rev-vdW-DF2 run on adsorbed NH2 on Ir(111) with preadsorbed CH2CHCH2 at 2.9 per nm², 1.03 nm² cell (remark: this method missed its lab check on clean surfaces) finished: formation energy relative to NH3(g) and H2(g) = -0.24 eV, coverage-induced change in adsorption energy from the clean surface (positive if weaker) = 0.27 eV
optB88-vdW//rev-vdW-DF2 run on Rh(100) with adsorbed CH2C(O)CHC(CH2)O (remark: the same calculation in rev-vdW-DF2 missed its lab check) finished: formation energy referenced to gas-phase CH4, H2O and H2 = 3.82 eV